Calculated properties

Crystal; Space group; Case; Theory; Remark; Result
fluorinated wurtzite ZnO(10-10), with 11.9 F per nm²; -; "Cl atom (in Cl4Ta; bonded to Ta; one of 2 alike) of reacted TaCl5 (split into Cl4Ta (on F, O and Zn) and Cl (on Zn)), coverage 0.75 per nm²"; r2SCAN on r2SCAN+rVV10 geometries; "the surface is metastable, as it has a lower form; other products may be lower"; "ground-state partial charge on Cl from Bader analysis -0.47 e; QTAIM charge of Cl in the presence of the core hole, including the hole's charge 0.13 e; Bader electron gain ΔN of the adsorbate in response to core ionization (overestimates the transferred charge) 0.34; initial-state ΔBE(Cl 2p3/2) range across like atoms (max − min) 0.28 eV"
GaN(0001), with OH on three in four of the top Ga atoms and H2O on the rest; -; "C atom (in C6H8N, which has no bond to the surface; bonded to H and 2 C; one of 5 alike) of reacted aniline (turned into C6H8N (with H from the slab, with no bond to the surface)), coverage 0.95 per nm²"; PBEsol ΔSCF on r2SCAN+rVV10 geometries; "not checked against measurements; the slab has an unscreened polarization field; the surface is metastable, as it has a lower form; other products may be lower"; C 1s binding energy shift referenced to the C bonded to H and 2 C in gas-phase C6H5NH2, average of 5 such atoms 0.23 eV
hydroxylated m-ZrO2(001) with 7.5 bridging OH/nm²; -; "band of the bend of OH bonded to two Zr (the highest in wavenumber of 3 such; 2 modes per cell) at the reacting site before the step O-H* + HfCl4 → O-HfCl3* + HCl, 1.1 nm² cell"; rev-vdW-DF2; such values missed their lab check in r2SCAN+rVV10; intensity-weighted band center in the harmonic approximation 1014 cm^-1
aqueous-phase scission of the yttrium–oxygen bond in YF2(H2O)-OY(OH)2(H2O) (a molecular model for Y2O3) by HCl; -; 3 further explicit waters, etchant at 1 mol/L, its parts already together, a path on which the metal first binds the new group; LC-ωPBE-D3(BJ)/SMD//B3LYP-D4; "this method missed its lab check; includes the metal's uptake of water; the metal may hold too few waters; forms with a further bridge, which can be much lower, were left out"; "relative Gibbs energy ΔG of the intermediate (bond uncleaved, incoming non-water group bound to the metal, 25 °C, separated reactants as zero) -144.3 kJ/mol; free energy of the product complex with respect to the isolated reactants at 25 °C -106.7 kJ/mol"
cubic yttrium sesquioxide; Ia-3; Ge_Y-Si_Y, charge +2, on the Y site with 6 O at 2.25 to 2.33 Å; r²SCAN; -; Bader charge on a single Y atom at 5.4 Å from the defect centre 2.21 e
a-SiO2 terminated by OH at an areal density of 4.1 nm⁻²; -; "band of the umbrella of CH3 bonded to C (mixed with the wag of CH2 bonded to C and N; 2 modes per cell) at the reacting site before the step O-H* + (O)2Hf(NEtMe)2* → (O)3Hf(NEtMe)* + HNEtMe (earlier: Hf(NEtMe)4 binds at O-H and loses NEtMe as HNEtMe, then the grafted group loses NEtMe as HNEtMe to another O-H), 1.5 nm² cell"; r2SCAN+rVV10; "not checked against measurements; one small patch, and a learned potential made the glass"; out-of-plane IR intensity per cell 2.3 km/mol
O vacancy near the a-Al2O3/ZnO(11-20) interface; -; 3.1 Å into the amorphous Al2O3 from interface 1, at a site bonded to 4 Al; HSE; one site in one model; "M_tot (spin) for charge state +2 0.00 μB; shortest Al···Al separation across the vacancy, charge state +2 2.85 angstrom"
the reaction Ir(MeCp)(chd)* → Ir(MeCp)* + chd* on Ir(211) precovered with 1.6 (MeCp) per nm²; -; 1.82 nm² cell, chd: 1,3-cyclohexadiene; RPBE//rev-vdW-DF2; "an adsorbate's ring lies on the surface, and has nearly left its metal; the reactant is unbound in this method, so this means little"; reaction barrier measured from the adsorbed reactant 1.02 eV
a regular Al-O bond near the interface of amorphous Al2O3 on monolayer MoS2; -; 2.1 Å into the amorphous Al2O3 from interface 1, total charge 0, reaction: among the atoms of Al-O + HF, a step that breaks Al-O, Al-O, Al-O and O-H and forms Al-O, Al-O and O-H; HSE06+D3(BJ); "one path at one site in one model; may include a change elsewhere in the stack; not checked against measurements"; total-energy change from initial to final state -0.34 eV
MoSi2 deposited by thermal ALD (MoI4 pulse, then SiCl4 pulse, then H2 pulse) on Mo/Si-terminated tetragonal MoSi2(110); -; doses: 10 Pa for 2 s then 100 Pa for 10 s then 100 Pa for 10 s, with 5 s purges; a mean-field microkinetic model on r2SCAN+rVV10//rev-vdW-DF2 (worse than guessing on published processes); "this model missed its lab check; growth from the precursor alone may be false; no growth of MoSi2; that may be false, as this functional puts deposition too far uphill"; "net Mo GPC at 100 °C 0.00 atoms/nm²; net Si GPC at 100 °C 0.00 atoms/nm²; net Mo GPC at 200 °C 0.097 atoms/nm²; net Si GPC at 200 °C 0.19 atoms/nm²"
amorphous Ga-Zn-O with Ga:Zn = 1:5; -; "O atom (bonded to 1 Ga and 3 Zn; 2.88 Å from the defect) at interstitial H (charge -1; as H on metal; nearest metals Zn at 1.8 Å, Zn at 1.8 Å, Zn at 2.6 Å, Zn at 2.8 Å and Zn at 2.8 Å)"; LAK on r2SCAN geometries; "such values missed their lab check; a learned potential made the glass; usually not the lowest form at this charge"; ¹⁷O C_Q 1.11 MHz
hafnon (hafnium(IV) silicate); -; Al_Si-Ti_Hf, charge -1; r²SCAN; such values missed their lab check; "O 1s XPS binding energy shift from the pristine host (initial-state approximation, one atom 2.9 Å away from the defect center) -0.96 eV; O 1s XPS binding energy shift from the pristine host (initial-state approximation, one atom 3.7 Å away from the defect center) -0.34 eV; O 1s XPS binding energy shift from the pristine host (initial-state approximation, one atom 3.9 Å away from the defect center) -0.30 eV; Si 2p XPS binding energy shift from the pristine host (initial-state approximation, one atom 4.1 Å away from the defect center) -0.35 eV"